DFT results

## Cu₄Ca₂Te₃Se [Cm]
DFT-HSE06 results
calculated bandgap: 1.61 eV

## AlScCl₆ [C2], on the lattice of YAlCl6
HSE06+D3 results
calculated bandgap: 5.10 eV

## NiCoLaB₂ [I4̄m2]
WC results
calculated bandgap: 0.00 eV

## In2GaAlSb4 [I-4]
DFT-HSE06 results
calculated bandgap: 0.83 eV